With r2SCAN, we obtain for tetragonal CrPd$_6$Te in P4/mmm an average Cr Bader charge of 1.01 e, an average Pd Bader charge of -0.23 e and an average Te Bader charge of 0.35 e.
With r2SCAN, we obtain for RbEu2F8 in C2/m an average Rb Bader charge of 0.93 e, an average Eu Bader charge of 2.44 e and an average F Bader charge of -0.73 e.
Calculations on Bi2ScO4F in P4/mmm with r2SCAN yield an average Bi Bader charge of 1.92 e, an average Sc Bader charge of 2.17 e, an average O Bader charge of -1.29 e and an average F Bader charge of -0.85 e.
With r2SCAN, we obtain for trigonal LiYPt$_2$Ge$_2$ in P$\bar{3}$m1 an average Li Bader charge of 0.86 e, an average Y Bader charge of 1.86 e, an average Pt Bader charge of -1.44 e and an average Ge Bader charge of 0.08 e.
With r²SCAN+rVV10, we obtain for C18H12N2NiS2 in P21/c an average N Bader charge of -1.32 e, an average H Bader charge of 0.06 e, an average Ni Bader charge of 0.98 e, an average C Bader charge of 0.08 e and an average S Bader charge of -0.29 e.
Calculations on monoclinic NaMnP$_2$O$_7$ in P2$_1$ with r²SCAN+U yield an average Na Bader charge of 0.91 e, an average Mn Bader charge of 1.98 e, an average P Bader charge of 3.88 e and an average O Bader charge of -1.52 e.
Calculations on triclinic NiTiO$_3$ in P1 with r²SCAN+U yield an average Ni Bader charge of 1.36 e, an average Ti Bader charge of 2.36 e and an average O Bader charge of -1.24 e.
Calculations on cubic Zr$_4$Fe$_7$Ge$_6$ in Im$\bar{3}$m with r2SCAN yield an average Zr Bader charge of 1.53 e, an average Fe Bader charge of -0.14 e and an average Ge Bader charge of -0.85 e.
Calculations on MnPt3O6 in Cmmm with r²SCAN+U yield an average Mn Bader charge of 1.58 e, an average Pt Bader charge of 1.39 e and an average O Bader charge of -0.96 e.
Calculations on ZrPd5 in C2/m with r2SCAN yield an average Zr Bader charge of 1.83 e and an average Pd Bader charge of -0.37 e.
With r2SCAN, we obtain for ScFeCoB2 in I-4m2 an average Sc Bader charge of 1.65 e, an average Fe Bader charge of 0.21 e, an average Co Bader charge of -0.21 e and an average B Bader charge of -0.83 e.
Calculations on CePtSi in I41md with r2SCAN yield an average Ce Bader charge of 1.64 e, an average Pt Bader charge of -1.75 e and an average Si Bader charge of 0.12 e.
Calculations on tetragonal Hf$_2$ZrSi$_2$ in P4/mbm with r2SCAN yield an average Hf Bader charge of 1.18 e, an average Zr Bader charge of 1.02 e and an average Si Bader charge of -1.70 e.
With r2SCAN, we obtain for orthorhombic Ta$_{14}$NbRu in Cmmm an average Ta Bader charge of 0.10 e, an average Nb Bader charge of 0.14 e and an average Ru Bader charge of -1.50 e.
With r²SCAN+U, we obtain for orthorhombic CaCoSnO$_4$ in Imma an average Ca Bader charge of 1.58 e, an average Co Bader charge of 1.38 e, an average Sn Bader charge of 2.51 e and an average O Bader charge of -1.37 e.
Calculations on MoPt2Zn in P4/mmm with r2SCAN yield an average Mo Bader charge of 0.92 e, an average Pt Bader charge of -0.74 e and an average Zn Bader charge of 0.57 e.
Calculations on monoclinic Rh$_7$Bi$_4$S$_4$ in C2/m with r2SCAN yield an average Rh Bader charge of -0.02 e, an average Bi Bader charge of 0.55 e and an average S Bader charge of -0.52 e.
Calculations on monoclinic LiFeVSe$_3$ in P2$_1$/m with r2SCAN yield an average Li Bader charge of 0.91 e, an average Fe Bader charge of 0.69 e, an average V Bader charge of 1.38 e and an average Se Bader charge of -1.00 e.
Calculations on Ca3Mn2W2O12 in P1 with r²SCAN+U yield an average Ca Bader charge of 1.61 e, an average Mn Bader charge of 1.88 e, an average W Bader charge of 3.19 e and an average O Bader charge of -1.25 e.
With r2SCAN, we obtain for monoclinic AlV$_3$O$_9$ in C2/c an average Al Bader charge of 2.61 e, an average V Bader charge of 2.32 e and an average O Bader charge of -1.06 e.
Calculations on C15 HfW$_2$ in Fd$\bar{3}$m with r2SCAN yield an average Hf Bader charge of 1.54 e and an average W Bader charge of -0.77 e.
Calculations on monoclinic Mg$_2$Mn$_3$TiS$_8$ in C2/m with r2SCAN yield an average Mg Bader charge of 1.68 e, an average Mn Bader charge of 1.35 e, an average Ti Bader charge of 1.90 e and an average S Bader charge of -1.16 e.
With r2SCAN, we obtain for trigonal Fe$_3$Al$_2$Si in P$\bar{3}$m1 an average Fe Bader charge of -1.34 e, an average Al Bader charge of 2.06 e and an average Si Bader charge of -0.11 e.
With r²SCAN+rVV10, we obtain for orthorhombic Au$_2$SiS$_3$ in Cmc2$_1$ an average Au Bader charge of 0.18 e, an average Si Bader charge of 2.65 e and an average S Bader charge of -1.00 e.
Calculations on orthorhombic Pd$_3$Cu$_2$B in Cmmm with r2SCAN yield an average Pd Bader charge of -0.19 e, an average Cu Bader charge of 0.15 e and an average B Bader charge of 0.27 e.
Calculations on Nb2Rh3Ir3 in Pmmm with r2SCAN yield an average Nb Bader charge of 1.60 e, an average Rh Bader charge of -0.37 e and an average Ir Bader charge of -0.69 e.
Calculations on tetragonal Ca$_2$Ni$_4$RhGe$_3$ in P$\bar{4}$m2 with r2SCAN yield an average Ca Bader charge of 1.40 e, an average Ni Bader charge of -0.34 e, an average Rh Bader charge of -0.57 e and an average Ge Bader charge of -0.30 e.
With r²SCAN+U, we obtain for URb$_2$Cl$_5$F in Cm an average Rb Bader charge of 0.90 e, an average U Bader charge of 2.49 e, an average Cl Bader charge of -0.71 e and an average F Bader charge of -0.72 e.
With r2SCAN, we obtain for Au3Al in Pmmn an average Au Bader charge of -0.60 e and an average Al Bader charge of 1.79 e.
With r²SCAN+rVV10, we obtain for Sr8P5Se in I-4 an average Sr Bader charge of 1.40 e, an average P Bader charge of -1.93 e and an average Se Bader charge of -1.52 e.
Calculations on tetragonal CsNa$_2$Ca$_2$F$_7$ in I4/mmm with r2SCAN yield an average Cs Bader charge of 0.91 e, an average Na Bader charge of 0.90 e, an average Ca Bader charge of 1.66 e and an average F Bader charge of -0.86 e.
With r2SCAN, we obtain for cubic Cs$_2$CdFe(CN)$_6$ in Fm$\bar{3}$m an average Cs Bader charge of 0.93 e, an average Cd Bader charge of 1.42 e, an average Fe Bader charge of 1.04 e, an average C Bader charge of 0.82 e and an average N Bader charge of -1.54 e.